Calculated properties

compound; theory; remark; result
isolated Ir adatom at the A-type step (square microfacet) of Au(111); RPBE; "the same calculation in r2SCAN+rVV10 missed its lab check on barriers; the adatom is metastable, as it's lower once it enters or rearranges the surface"; "hopping barrier on the upper terrace 0.240 eV; hopping barrier along the step's foot 0.821 eV; barrier for descending the step by a hop, from its upper edge 0.649 eV; Ehrlich-Schwoebel barrier by a hop (descent saddle less terrace saddle) 0.277 eV; barrier for descending the step by exchange, from its upper edge 0.007 eV; Ehrlich-Schwoebel barrier by exchange (descent saddle less terrace saddle) -0.365 eV"
isolated Zn adatom at the B-type step (triangular microfacet) on Pd(111); RPBE; "the same calculation in r2SCAN+rVV10 missed its lab check on barriers; the slab's magnetism may be an artefact"; "hopping barrier on the upper terrace 0.108 eV; hopping barrier along the step's foot 0.245 eV; barrier for descending the step by a hop, from its upper edge 0.318 eV; Ehrlich-Schwoebel barrier by a hop (descent saddle less terrace saddle) 0.224 eV; barrier for descending the step by exchange, from its upper edge 0.277 eV; Ehrlich-Schwoebel barrier by exchange (descent saddle less terrace saddle) 0.183 eV"
a single Nb adatom at an A step (with a square microfacet) of Ag(111); r²SCAN+rVV10; "this method missed its lab check on barriers; the adatom is metastable, as it's lower once it enters or rearranges the surface"; "hopping barrier on the upper terrace 0.021 eV; hopping barrier along the step's foot 0.329 eV; barrier for descending the step by a hop, from its upper edge 0.664 eV; Ehrlich-Schwoebel barrier by a hop (descent saddle less terrace saddle) 0.683 eV; barrier for descending the step by exchange, from its upper edge 0.112 eV; Ehrlich-Schwoebel barrier by exchange (descent saddle less terrace saddle) 0.131 eV"
single Zn atom adsorbed at a close-packed step of Cu(100); r²SCAN+rVV10; this method missed its lab check on barriers; "hopping barrier on the upper terrace 0.414 eV; hopping barrier along the step's foot 0.309 eV; barrier for descending the step by a hop, from its upper edge 0.499 eV; Ehrlich-Schwoebel barrier by a hop (descent saddle less terrace saddle) 0.184 eV; barrier for descending the step by exchange, from its upper edge 0.591 eV; Ehrlich-Schwoebel barrier by exchange (descent saddle less terrace saddle) 0.276 eV"
single Fe atom adsorbed at a close-packed step of Ta(110); GGA-PBEsol; the same calculation in r2SCAN+rVV10 missed its lab check on barriers; "hopping barrier on the upper terrace 0.520 eV; hopping barrier along the step's foot 0.496 eV; Ehrlich-Schwoebel barrier by a hop (descent saddle less terrace saddle) 0.893 eV; barrier for descending the step by exchange, from its upper edge 0.496 eV; Ehrlich-Schwoebel barrier by exchange (descent saddle less terrace saddle) -0.072 eV"
a single Nb adatom at an A step (with a square microfacet) of Ni(111); RPBE; "the same calculation in r2SCAN+rVV10 missed its lab check on barriers; the adatom is metastable, as it's lower once it enters or rearranges the surface"; "hopping barrier on the upper terrace 0.091 eV; hopping barrier along the step's foot 0.384 eV; barrier for descending the step by a hop, from its upper edge 1.146 eV; Ehrlich-Schwoebel barrier by a hop (descent saddle less terrace saddle) 1.158 eV; barrier for descending the step by exchange, from its upper edge 0.006 eV; Ehrlich-Schwoebel barrier by exchange (descent saddle less terrace saddle) 0.017 eV"